DFT results

O<sub>2</sub> adsorbed on hydroxylated monoclinic HfO<sub>2</sub>(-111), with 2.3 terminal OH, 2.3 bridging OH and 2.3 H<sub>2</sub>O per nm², adsorbed without dissociation, 0.76/nm² | r2SCAN+rVV10 | shortest bond from adsorbate O to surface Hf 2.82 Å | largest change in O-O bond length on adsorption 0.000 Å